Calculated properties

Within r2SCAN meta-GGA, an In atom (bonded to 6 O; 3.71 Å from the defect) at interstitial H (charge +1; as a hydroxyl; nearest metals Ga at 2.3 Å, In at 2.4 Å, In at 2.6 Å, Ga at 2.7 Å and In at 2.9 Å) in non-crystalline In-Ga oxide of metal composition In:Ga = 1:2 (remark: such values missed their lab check, which had only other elements; a learned potential made the glass) is found to have a ¹¹⁵In quadrupolar coupling constant C_Q of 192 MHz and a η (EFG) of 0.53.
Within HSE06 on r2SCAN geometries, an In atom (bonded to 4 O; 3.99 Å from the defect) at an O vacancy (charge +2; the missing O was bonded to 3 In and 1 Ga; nearest metals In at 2.3 Å, Ga at 2.4 Å, In at 2.5 Å, In at 3.2 Å and Ga at 3.5 Å) in non-crystalline In-Ga oxide of metal composition In:Ga = 2:1 (remark: such values missed their lab check, which had only other elements; a learned potential made the glass) is found to have a ¹¹⁵In quadrupolar coupling constant C_Q of -218 MHz.
Within r2SCAN meta-GGA, an In atom (bonded to 4 O; 3.26 Å from the defect) at an O vacancy with one H 2.6 Å away (charge -1; as H on metal; the missing O was bonded to 2 In and 1 Ga; the metals nearest to the vacant site are Ga at 1.6 Å, In at 1.9 Å, In at 2.0 Å, Ga at 3.6 Å and In at 3.7 Å) in non-crystalline In-Ga oxide of metal composition In:Ga = 1:1 (remark: such values missed their lab check, which had only other elements; a learned potential made the glass; metals trap two of the electrons, and in HSE06 such forms are almost never as stable as charge +1) is found to have a ¹¹⁵In quadrupolar coupling constant C_Q of -340 MHz and a η (EFG) of 0.70.
Within r2SCAN meta-GGA, an In atom (with a share of the trapped electrons; neighbours O at 2.09, 2.10 and 2.18 Å; nearest metal In at 2.81 Å; 2.47 Å from the defect) at an O vacancy holding one H (charge -1; as H on metal; the missing O was bonded to 3 In and 1 Zn; nearest metals Zn at 2.1 Å, In at 2.3 Å, In at 2.5 Å, In at 2.5 Å and In at 2.8 Å) in a-InGaZnO4 at a low density of 5.53 g/cm³ (remark: such values missed their lab check, which had only other elements; a learned potential made the glass; it may ionize in a larger cell; metals trap two of the electrons, and in HSE06 such forms are almost never as stable as charge +1) is found to have a ¹¹⁵In quadrupolar coupling constant C_Q of 289 MHz and a η (EFG) of 0.44.
An In atom (neighbours O at 2.12, 2.16, 2.19, 2.20 and 2.21 Å; H at 1.80 Å; nearest metal In at 2.96 Å; 1.8 Å from the defect) at an O vacancy holding two H (charge 0; as two H on metals; the missing O was bonded to 4 In; nearest metals In at 2.1 Å, In at 2.2 Å, In at 2.3 Å, In at 2.4 Å and Ga at 3.2 Å) in amorphous indium gallium zinc oxide with an atomic ratio of In:Ga:Zn = 4:1:1 was studied in r2SCAN meta-GGA (remark: such values missed their lab check, which had only other elements; a learned potential made the glass), where its ¹¹⁵In quadrupolar coupling constant C_Q equals -180 MHz and its η (EFG) equals 0.30.
An In atom (bonded to 5 O at 2.04 to 2.17 Å) (the lower in coupling of 2 such) in non-crystalline In-Zn oxide of metal composition In:Zn = 2:1 (quenched structure 6, no defects) was studied in r2SCAN meta-GGA (remark: such values missed their lab check, which had only other elements; a learned potential made the glass), where its ¹¹⁵In quadrupolar coupling constant C_Q equals -193 MHz and its η (EFG) equals 0.81.
Within r2SCAN meta-GGA, an In atom (bonded to 6 O at 2.08 to 2.33 Å) in amorphous In-Zn oxide (In:Zn = 1:2) (defect-free, quenched sample 7) (remark: such values missed their lab check, which had only other elements; a learned potential made the glass) is found to have a ¹¹⁵In quadrupolar coupling constant C_Q of 274 MHz and a η (EFG) of 0.49.
An In atom (bonded to 5 O; to 6 O without the defect; 3.09 Å from the defect) at interstitial H (charge -1; as a hydroxyl; nearest metals Zn at 2.4 Å, Ga at 2.5 Å, Zn at 2.6 Å, Ga at 2.6 Å and In at 3.1 Å) in amorphous indium gallium zinc oxide with an atomic ratio of In:Ga:Zn = 1:4:1 was studied in HSE06 on r2SCAN geometries (remark: such values missed their lab check, which had only other elements; a learned potential made the glass; metals trap two of the electrons, and in HSE06 such forms are almost never as stable as charge +1; includes a lasting rearrangement of the glass), where its ¹¹⁵In quadrupolar coupling constant C_Q equals 119 MHz.